Simulation summary

LAK run on ordered In0.5Ga0.5NbO4 [P2] (remark: doubtful: it includes the strain energy of another functional's geometry) finished: formation energy referenced to the P2/c phases of InNbO4 and GaNbO4 = 15.24 meV per atom